Formula	Space group	Functional	Elastic constant C44 [GPa]	Poisson's ratio (Hill average)	Longitudinal speed of sound in a polycrystal [km/s]	Transverse speed of sound in a polycrystal [km/s]	Elastic Debye temperature [K]
cubic Sn2Rh	#225	DFT (LDA)	33.43	0.368	4.337	1.981	242.5